When TaNbO5 in Pmc21 is calculated with r2SCAN (remark: doubtful), the harmonic mean of the directional hole effective masses is 4.370 m_e.

We ran rev-vdW-DF2 on WMoTe4 in C2/m (+0.75% uniaxial strain along [010]) (remark: doubtful) and found that its harmonic mean of the directional hole effective masses is 1.468 m_e.

We ran r2SCAN on triclinic Cr1 N3 Sr2 in P$\bar{1}$ (at 12 GPa) (remark: doubtful) and found that its harmonic mean of the directional hole effective masses is 2.652 m_e.

We ran PBE+D3 on tetragonal Ba1 Cl6 Cs2 Pb1 in P4/mmm (at 6 GPa) and found that its harmonic mean of the directional hole effective masses is 0.241 m_e.

We ran r2SCAN on tetragonal K1 La1 O6 Zr2 in P4/mmm (remark: doubtful) and found that its harmonic mean of the directional hole effective masses is 1.605 m_e.

We ran PBEsol on hexagonal ordered ScGa$_{0.5}$Al$_{0.5}$O$_3$ in P$\bar{6}$m2 and found that its harmonic mean of the directional hole effective masses is 1.131 m_e.

We ran PBE on tetragonal ordered Ca$_{0.5}$Sr$_{0.5}$SnO$_3$ in P4/mmm (remark: doubtful) and found that its harmonic mean of the directional hole effective masses is 1.046 m_e.

When ScInAlN3 in P3m1 (+5.4% shear strain between [1-100] and [0001]) is calculated with AM05, the harmonic mean of the directional hole effective masses is 0.567 m_e.